crystal; symmetry; method; E_f [eV per atom]
ordered CaMg0.5Zn1.5Ag2; P-4m2; r2SCAN; -0.20
SrHg4F10; I4/m; r2SCAN; -2.13
niobium cobalt nitride (Nb3CoN); Cmcm; r2SCAN; -0.63
Ag3As2O8Sc; C2/m; r2SCAN; -1.48
titanium chromium boride (TiCrB2); Amm2; r2SCAN; -0.72
Tb-Pd-Sn compound Tb2Pd2Sn; P4/mbm; r2SCAN; -0.99
rubidium erbium bismuth sulfide (Rb3ErBi2S6); C2/m; r2SCAN+rVV10; -1.35
niobium cobalt silicide (Nb2CoSi2); C2/m; r2SCAN; -0.67